Simulation summary

According to r2SCAN, Cu4 La3 Mg7 in C2/m, monoclinic has a permittivity at 633 nm (ε1) of -11 and a permittivity at 633 nm (ε2) of 15.
According to r2SCAN, Ca1 Y5 Zn6 in Cmmm, orthorhombic has a permittivity at 633 nm (ε1) of 2.0 and a permittivity at 633 nm (ε2) of 17.